Simulation summary

TiSn3S3Se5 [P3m1, no. 156] / HSE03 / calculated direct band gap: 0.946 eV